Computed values

α-cristobalite SiO2(101) with 4.9 single silanols per nm², band of the C-C stretch of CH2 bonded to C and N (2 modes per cell) at the reacting site after the step O-H* + SiMe3(NC4H8) → O-SiMe2(NC4H8)* + CH4, 1.6 nm² cell by DFT-PBEsol (remark: not checked against measurements; the product may have lower forms) → infrared intensity (per cell, field normal to the surface) 2.2 km/mol